Simulation summary

| formula | symmetry | case | functional | remark | result |
|---|---|---|---|---|---|
| monoclinic ordered Zr0.25Ti0.75N(0 1 0) | C2/m | slab thickness = 7.6 Å | GGA-PBEsol | - | density of states within about 0.2 eV of the Fermi level 0.513 states/eV per atom |
| thallium(I) oxide | - | neutral v_Tl center in a sheet, 36-atom simulation cell | GGA-PBEsol | - | work function 4.8 eV |
| orthorhombic NbW3Se8 | Pmm2 | - | rSCAN | doubtful: it includes the strain energy of another functional's geometry | energy of formation -0.7 eV/atom |
| tetragonal Sc2TaNbO8 | I-4 | - | r²SCAN | - | mean electron mass 2.44 m_e |